First-principles data

Compound & Symmetry & Functional & Result \\
\hline
La(SeO3)F & P21/c & r2SCAN shifted to the HSE06 gap & refractive index at 589 nm (at 18° from a) 1.82; refractive index at 589 nm (along b) 1.86; refractive index at 589 nm (at 11° from c) 1.89 \\
Rb$_{2}$WSe$_{4}$ (rubidium tetraselenotungstate) & Pnma & r2SCAN+rVV10 & electron mass (along b) 0.62 m_e; electron mass (along c) 1.4 m_e; electron mass (along a) 1.7 m_e \\
NbIrP & Pnma & r2SCAN & sizes of spin moments (with spin-orbit coupling, Nb) 0.32 μB \\
AsTe & P-3m1 & r2SCAN+rVV10 & states at the Fermi level 0.043 per eV per atom \\
Rh$_{2}$Ta & Pnma & r2SCAN & states at the Fermi level 0.43 per eV per atom \\
CuGa$_{4}$Ru$_{3}$ & Pmmm & r2SCAN & mean Bader charge (Ru) -0.63 e; mean Bader charge (Cu) -0.09 e; mean Bader charge (Ga) 0.49 e \\
Al$_{2}$La$_{3}$Zn$_{4}$ & C2/m & r2SCAN & shear modulus 34.1 GPa; Young's modulus 85.7 GPa; Poisson ratio 0.26; density 5.73 g/cm³; hydrostatic bulk modulus 57.9 GPa; universal anisotropy index 0.52 \\
O$_{3}$SiYb & Pm$\bar{3}$m & r2SCAN & mean Bader charge (Yb) 1.61 e; mean Bader charge (Si) 3.33 e; mean Bader charge (O) -1.65 e \\
K$_{2}$Li$_{12}$Te$_{7}$ & P$\bar{3}$ & r2SCAN & volume 24 Å³ per atom \\
Ga$_{8}$MgZn$_{2}$ & C2/m & r2SCAN & elastic constant (C46) -1.4 GPa \\
Pt$_{5}$W & P$\bar{6}$2m & r2SCAN & formation energy -0.2 eV per atom \\
AsAu$_{5}$Pd$_{6}$ & Immm & r2SCAN & permittivity at 633 nm (ε1) -7.6; permittivity at 633 nm (ε2) 18 \\
Na$_{2}$S$_{6}$Sc$_{2}$Ti & C2/m & r2SCAN & quadrupole coupling size (Sc) 2.24 MHz; highest NQR line (Sc) 0.479 MHz; field gradient Vzz (Ti) -0.88 ×10²¹ V/m²; field gradient's asymmetry (Ti) 0.55; quadrupole coupling size (Ti) 5.24 MHz; highest NQR line (Ti) 1.09 MHz \\
C7H7N5O2S & P-1 & r2SCAN+rVV10 & electron mass (at 14° from the normal to the bc plane) 4.6 m_e; electron mass (at 16° from [011]) 6.3 m_e; electron mass (at 14° from [1−11]) 24 m_e \\
MgNbRh$_{2}$ & Fm$\bar{3}$m & r2SCAN & interband ε2 (0.5 eV) 89; interband ε2 (0.75 eV) 66; interband ε2 (1 eV) 30; interband ε2 (1.25 eV) 21; interband ε2 (1.5 eV) 17; interband ε2 (2 eV) 13 \\
AlFe$_{5}$Zn$_{2}$ & I4/mmm & r2SCAN & electrons per atom (filled shells, Fe 3d) 6.8; band centre from the Fermi level (filled shells, Fe 3d) -2.69 eV; electrons per atom (filled shells, Zn 3d) 9.9; band centre from the Fermi level (filled shells, Zn 3d) -7.65 eV; electrons per atom (filled shells, Al 3p) 2.7; band centre from the Fermi level (filled shells, Al 3p) -3.89 eV \\